Calculated properties

| Compound | System | Theory | Remark | Forward-switching intrinsic E_c, from the steepest gradient of the energy–polarization path [MV/cm] | Intrinsic coercive field for backward switching, from the steepest slope of the energy path [MV/cm] |
|---|---|---|---|---|---|
| ZrO2 (polar orthorhombic, No. 29) doped with Y and Nb on 3.12% and 3.12% of the cation sites respectively | σ = 0, Zr30YNbO64 SQS (one configuration), homogeneous P reversal through P4_2/nmc | r²SCAN+rVV10 | this method missed its lab check; real films switch at far lower fields | 10.0 | 10.0 |
| polar orthorhombic (Pca2_1) ZrO2, Ca on 3.12% of cation sites, compensating O vacancies on 1.56% of O sites, uncompensated O vacancies on 1.56% of O sites | zero external stress, single Zr31CaO62 SQS cell, concerted ferroelectric switching by O migration across the cation layers via Pbcm | DFT (LDA) | the same calculation in r2SCAN+rVV10 missed its lab check; real films switch at far lower fields | 13.9 | 13.8 |
| polar orthorhombic (Pca21) HfO2 with Zr on 25% of the cation sites, with the dopants filling adjacent cation planes in turn, normal to the polar phase's c axis | stress-free, Hf24Zr8O64 cell, uniform polarization reversal with the polar and spacer layers swapping roles | DFT-r2SCAN | the same calculation in r2SCAN+rVV10 missed its lab check; another path to the same state is lower; real films switch at far lower fields | 14.5 | 14.5 |
| wurtzite-structure GaN with 4.17% of its cation sites occupied by Sc | fully relaxed, one Ga46Sc2N48 SQS, uniform switching through the layered hexagonal (P6_3/mmc) structure | DFT-PBEsol | the same calculation in r2SCAN+rVV10 missed its lab check; real films switch at far lower fields | 37.0 | 37.2 |
| wurtzite-structure Al0.75Sc0.25N with 16.7% of its cation sites occupied by Y | (0001) layer under equibiaxial strain of -3%, one Al28Sc12Y8N48 special quasi-random cell, domain-wall-free polarity inversion through the h-BN-like layered structure | DFT (LDA) | the same calculation in r2SCAN+rVV10 missed its lab check; real films switch at far lower fields | 45.5 | 44.1 |
| Hf0.5Zr0.5O2:In (Pca2₁, 18.8% cation-site substitution, 4.69% of O sites vacant for charge balance) | fully relaxed at zero stress, one Hf13Zr13In6O61 special quasirandom structure, uniform switching path that exchanges the polar and spacer layers | r²SCAN+rVV10 | this method missed its lab check; the polar phase is strongly distorted; a more distorted form of the stress-free polar phase is lower; real films switch at far lower fields | 10.7 | 8.1 |
| Hf0.5Zr0.5O2:Ti (Pca2₁, Ti on 6.25% of cation sites) | (111) film, +1% biaxial strain, Hf15Zr15Ti2O64 SQS cell, homogeneous polarization switching via the tetragonal phase | DFT-PBEsol | the same calculation in r2SCAN+rVV10 missed its lab check; real films switch at far lower fields | 10.0 | 16.0 |
| HfO2:Sr (Pca2₁, 3.12% cation-site substitution, 1.56% of O sites vacant for charge balance) | Hf31SrO63 SQS (one configuration), (001) film strained biaxially by -2%, collective polarization reversal with role reversal of polar and spacer layers | DFT (LDA) | the same calculation in r2SCAN+rVV10 missed its lab check; real films switch at far lower fields | 14.8 | 13.6 |
| wurtzite-structure AlN with 16.7% of its cation sites occupied by B | (0001) layer under equibiaxial strain of +3%, one Al40B8N48 special quasi-random cell, domain-wall-free polarity inversion through the h-BN-like layered structure | r²SCAN+rVV10 | this method missed its lab check; real films switch at far lower fields | 29.8 | 27.6 |
| Hf0.5Zr0.5O2:La (Pca2₁, 6.25% cation-site substitution, 1.56% of O sites vacant for charge balance) | (111) film, +1% biaxial strain, Hf15Zr15La2O63 SQS cell, homogeneous polarization switching via the tetragonal phase | DFT (LDA) | the same calculation in r2SCAN+rVV10 missed its lab check; the tetragonal structure is no minimum here, so the path may pass by others; real films switch at far lower fields | 9.5 | 5.7 |
| polar orthorhombic (Pca21) Hf0.5Zr0.5O2 with Al on 6.25% of the cation sites and compensating vacancies on 1.56% of the O sites | (111) film at -2% biaxial strain, one quasi-random Hf15Zr15Al2O63 cell, uniform polarization reversal with oxygen crossing the cation planes, through Pbcm | r²SCAN+rVV10 | this method missed its lab check; the polar phase is strongly distorted; real films switch at far lower fields | 17.1 | 14.0 |
| polar orthorhombic (Pca21) ZrO2 with Gd on 6.25% of the cation sites and compensating vacancies on 1.56% of the O sites | (001) film at +1% biaxial strain, one quasi-random Zr30Gd2O63 cell, uniform polarization reversal through the tetragonal structure | DFT (LDA) | the same calculation in r2SCAN+rVV10 missed its lab check; real films switch at far lower fields | 5.8 | 4.7 |